Simulation summary

With LDA, we obtain for a 2D form of TaWS₄ (Cm) (1 layer) a VBM depth below vacuum of 5.99 eV.
Calculations on vanadium-site Sn (site 2 of 2) in a sheet of V₂MoO₈ (1 in 6) with r²SCAN (remark: doubtful) yield a VBM depth below vacuum of 8.79 eV.
With PBEsol, we obtain for the ordered Sn₀.₅Ge₀.₅S(010) surface (Cm) (3.9 Å film) a VBM depth below vacuum of 4.90 eV.
With PBE, we obtain for the (010) surface of GeSi2N4 (P21/m) (5.9 Å film) a VBM depth below vacuum of 6.13 eV.